HSE06 predicts that the N$_{\mathrm{B}}$ defect in cubic BN (q = +1, S = 1/2, approximately C_3v symmetry) has a total spin-up minus spin-down population of the B atoms of 0.04 electrons and a total spin-up minus spin-down population of the N atoms of 0.96 electrons.